## CdSiP₂ (space group P4̄m2)
DFT-HSE06 results
onset energy of strong light absorption (abs. coeff. 10/μm): 2.950 eV
optical reflectance for 589 nm light: 26.88 %
589 nm refractive index: 3.140
extinction coefficient at 589 nm: 0.197
193 nm refractive index: 2.310
extinction coefficient at 193 nm: 2.785
measured: CdSiP2 (I-42d): refractive index 3.379 (at 632.8 nm, along c, 300 K)

## ScBi3Sb2Te9 (space group P3m1), +0.5% uniaxial strain along [11-20]
SevenNet-l3i5+D3(BJ) (machine-learned potential) results
elastic strain energy: 0.086 meV atom⁻¹
longitudinal stress in uniaxial tension (+) or compression (−): 0.168 GPa

## CoPt3Ni2Si3 (space group Imm2)
DFT-HSE06 results
volume: 13 A^3/atom

## Sr₂Ca₂PBiO (space group I4mm)
DFT-PBEsol results
volume: 26 A^3/atom

## C₁₈H₁₀Cl₂O₂S₂ (space group P1̄), at p = 1.5 GPa
r2SCAN+D4 results
hole eff. mass (directional harmonic avg.): 4.013 m_0

## PbSi₅ (space group Fmm2)
DFT-r2SCAN results
a-axis lattice constant: 3.978 Å
lattice parameter b: 9.623 Å
unit-cell parameter c: 30.25 Å
crystal density: 3.988 g/cm^3
average distance from each atom to its closest neighbor: 2.407 Å
shortest Pb nearest-neighbour distance: 2.607 Å

## MoTi₃NiSi₇ (space group Pmm2)
DFT-PBEsol results
formation energy from the elements: -0.2 eV atom⁻¹

## Fe₂TiO₄ (space group Fd3̄m)
DFT-r2SCAN results
average DOS within approximately ±0.4 eV of the Fermi level: 0.440 states/eV per atom
spin polarisation in the vicinity of the Fermi level: -100 %
highest spin moment of any atom: 3.649 μ_B
measured: Fe2TiO4 (phase not stated): ordered moment 4.2 μB (for Fe, 4.2 K)